{"formula": "GeBi2S4", "sg": "R-3m", "xc": "r2SCAN+rVV10", "remark": "doubtful", "hole mass (harmonic mean over directions) [m_e]": 0.427}
{"formula": "ZrSn2S2Se4", "sg": "#156", "xc": "LDA", "hole mass (harmonic mean over directions) [m_e]": 0.554}
{"formula": "In2GeS", "sg": "#122", "xc": "r2SCAN+SOC", "hole mass (harmonic mean over directions) [m_e]": 0.674}
{"formula": "SrLa2S2H4", "sg": "#139", "xc": "PBEsol+D3(BJ)+SOC", "hole mass (harmonic mean over directions) [m_e]": 0.387, "shear modulus (Hill average) [GPa]": 47.48, "Young's modulus (Hill average) [GPa]": 116.7, "elastic constant C11 [GPa]": 155.7, "elastic constant C12 [GPa]": 52.41}
{"formula": "KBi2NbO6", "sg": "C2/m", "xc": "r²SCAN", "remark": "doubtful", "hole mass (harmonic mean over directions) [m_e]": 2.187}
{"formula": "Al2SiSe", "sg": "#122", "xc": "MS2", "hole mass (harmonic mean over directions) [m_e]": 0.616}
{"formula": "Al4PBiSb2", "sg": "#115", "xc": "LDA", "hole mass (harmonic mean over directions) [m_e]": 0.146, "shear modulus (Hill average) [GPa]": 30.71, "Young's modulus (Hill average) [GPa]": 78.64, "elastic constant C11 [GPa]": 108.4, "elastic constant C12 [GPa]": 26.82}
{"formula": "Ga2Te2BrI", "sg": "#8", "xc": "r2SCAN+D3(BJ)", "hole mass (harmonic mean over directions) [m_e]": 0.425}
{"formula": "CuIn4AlSe8", "sg": "#111", "xc": "r²SCAN", "remark": "doubtful", "hole mass (harmonic mean over directions) [m_e]": 1.629}
{"formula": "Mg2BeSTe2", "sg": "#44", "xc": "HSE", "remark": "doubtful", "hole mass (harmonic mean over directions) [m_e]": 0.420}
{"formula": "Zn6S3Se2Te", "sg": "#160", "xc": "r²SCAN", "hole mass (harmonic mean over directions) [m_e]": 0.330}
{"formula": "Sr4SiGeO8", "sg": "#22", "xc": "r2SCAN+D3(BJ)-ATM", "remark": "doubtful", "hole mass (harmonic mean over directions) [m_e]": 2.299}
{"formula": "CsRbLi2Se2", "sg": "#99", "xc": "SG4", "hole mass (harmonic mean over directions) [m_e]": 0.871, "shear modulus (Hill average) [GPa]": 12.71, "Young's modulus (Hill average) [GPa]": 31.38, "elastic constant C11 [GPa]": 42.49, "elastic constant C12 [GPa]": 9.32}
{"formula": "CsTl2BiF6", "sg": "#146", "xc": "GGA-PBEsol", "remark": "doubtful", "hole mass (harmonic mean over directions) [m_e]": 2.629}
{"formula": "CaInFeF6", "sg": "#149", "xc": "GGA-PBEsol", "hole mass (harmonic mean over directions) [m_e]": 1.376, "shear modulus (Hill average) [GPa]": 10.14, "Young's modulus (Hill average) [GPa]": 27.20, "elastic constant C11 [GPa]": 64.84, "elastic constant C12 [GPa]": 43.64, "elastic constant C13 [GPa]": 18.13}
{"formula": "CaSn2S3", "sg": "#164", "xc": "WC", "hole mass (harmonic mean over directions) [m_e]": 0.197}
{"formula": "PbCdSe2", "sg": "#160", "xc": "r²SCAN", "hole mass (harmonic mean over directions) [m_e]": 0.723}
{"formula": "Ge3N2O3", "sg": "#63", "xc": "HSE", "remark": "doubtful", "hole mass (harmonic mean over directions) [m_e]": 0.921}
{"formula": "NaLaAuBi", "sg": "F-43m", "xc": "WC", "remark": "doubtful: the gap is so narrow that the bands may be inverted", "hole mass (harmonic mean over directions) [m_e]": 0.740}
{"formula": "CdZn2SSe2", "sg": "Cm", "xc": "r2SCAN+D3(BJ)-ATM", "hole mass (harmonic mean over directions) [m_e]": 0.330}
{"formula": "Sb4Se3", "sg": "#62", "xc": "r2SCAN+D3(BJ)", "hole mass (harmonic mean over directions) [m_e]": 0.426}
{"formula": "SnHfS4", "sg": "#160", "xc": "optB88-vdW", "remark": "doubtful: the gap is so narrow that the bands may be inverted", "hole mass (harmonic mean over directions) [m_e]": 0.497}
{"formula": "Cd2InSbO6", "sg": "#146", "xc": "LDA", "hole mass (harmonic mean over directions) [m_e]": 2.214}
{"formula": "SrPbN2", "sg": "I-42d", "xc": "r²SCAN", "hole mass (harmonic mean over directions) [m_e]": 0.569}